DFT results

rVV10 predicts that Hg2AsI2 (P-1, no. 2) (on the lattice of Hg2SbI2) has a lowest optical phonon at the zone centre (negative if imaginary) of 22.25 cm⁻¹.